Computed values

HSE06 gives Pd on Si's site in diamond cubic Si (Fd-3m) (charge +1, spin 1/2, about C3v symmetry, nucleus: Si with 3 Si at 2.34 Å and 1 Pd at 2.40 Å, with the most spin) (remark: the isotropic part lacks core polarization) an isotropic part of the ²⁹Si hyperfine tensor of -101 MHz and an A_dip(²⁹Si) (A∥ = A_iso + 2A_dip) of -37.1 MHz.